Calculated properties

With r²SCAN, we obtain for tetragonal BaLaCuO₄ (P4/nmm) a ΔH_f of -2.4 eV/atom.
With GGA-PBE, we obtain for the (111) face of CrB-type vanadium monoboride a work function φ of 4.6 eV.
With r²SCAN+rVV10, we obtain for tetragonal NaAg₂TaSe₄ (I4̄2m) a net magnetic moment μ of 0.0 μ_B/atom.
With r²SCAN+rVV10, we obtain for monoclinic Ce₈B₄C₅N₃ (Cm) a ΔH_f of -0.8 eV/atom.
With r²SCAN ΔSCF energy and orbital transition dipole, with a fixed refractive index, we obtain for C-doped hBN (dopants on B sites (-1,0), (1,1) and N sites (0,0), (1,0)) at a lattice strain of (−1, −1)% an inverse radiative decay rate of 9.36 ns.
With VASP (PBEsol with hybrid band edges), we obtain for GeO₂ doped to 10^18.5 cm⁻³ with gallium, grown at 1100 °C in 10^0 bar of hydrogen with the anion chemical potential a fraction 1 of the way from the anion-poor to the anion-rich limit, and subsequently annealed at 1025 °C (remark: hydrogen from H2 or its compound with the anion, whichever gives it the lower chemical potential) an acceptor ionisation energy of 0.178 eV.
With HSE (25% exact exchange in Si, 33% in Ge), we obtain for Ge:Ga (N_Ga = 10^20.02 cm⁻³, T_growth = 650 °C) an acceptor ionisation energy of 0.00983 eV.
Calculations on the (011) face of orthorhombic La₂C₂Te (Cmcm) with r²SCAN+rVV10 yield a work function φ of 2.1 eV.
Calculations on rhombohedral TlLaS₂ (R3̄m) with r²SCAN+rVV10 yield a mean atomic volume of 29 Å3/atom.
Calculations on orthorhombic NaNdTi₂O₆ (Pmn2₁) with HSE (remark: 4f levels left out) yield a calculated direct band gap of 3.91 eV.
With r²SCAN+rVV10, we obtain for the (011) face of orthorhombic LiBa₂LuSi₂ (Pmc2₁) (remark: may be polar) a surface energy per unit area of 0.7 J m-2.
Calculations on BaMgH4 (Cmcm) with rev-vdW-DF2 yield a mean atomic volume of 13 Å3/atom.